## monoclinic HfO2 in P21/c, N on O's site next to N on O's site, on the O site with 3 Hf neighbours at a mean 2.08 Å and the O site with 3 Hf neighbours at a mean 2.08 Å, net spin 1 μB at charge +3 and 2 μB at charge +2, in a metastable form at charge +2
r2SCAN + one-dimensional multiphonon theory with HSE06 coupling results
remark: it has rearranged away from the named sites; the host also self-traps holes; from an extrapolated curve; the repulsion is overstated; depends on where the coupling is taken; such values missed their lab check badly, and real capture can be far faster
direct non-radiative multiphonon capture cross-section for holes at 300 K, defect initially in charge state +2: 4.7e-20 cm²

## ordered Hf0.5Zr0.5O2 in Pc, Si at the Hf position, total spin moment of 1 μB in the +1 charge state and 0 μB in the 0 charge state
HSE06 + one-dimensional multiphonon theory results
remark: it has rearranged away from the named sites; the host also self-traps holes; from an extrapolated curve; near or past the s-wave limit, so it only shows fast capture; such values missed their lab check badly, and real capture can be far faster
direct non-radiative multiphonon capture cross-section for holes at 300 K, defect initially in charge state 0: 1e-14 cm²
direct non-radiative multiphonon capture cross-section for holes at 150 K, defect initially in charge state 0: 1.4e-14 cm²
direct non-radiative multiphonon capture cross-section for holes at 450 K, defect initially in charge state 0: 8.1e-15 cm²
nonradiative hole capture coefficient at 300 K, direct multiphonon emission, for a centre initially in charge state 0: 7.5e-08 cm³/s
E_a(σ_p) near 300 K, q = 0 before capture: -0.01 eV

## alpha-quartz SiO2, Tc at the Si position, total spin moment of 3 μB in the 0 charge state and 4 μB in the -1 charge state
r2SCAN + one-dimensional multiphonon theory with HSE06 coupling results
remark: from an extrapolated curve; other routes probably dominate; such values missed their lab check badly, and real capture can be far faster
direct non-radiative multiphonon capture cross-section for holes at 300 K, defect initially in charge state -1: 1.7e-23 cm²